Within r2SCAN+rVV10, Sn₂C₈P₂O₇ [P1] is found to have a formation energy of -1.2 eV per atom.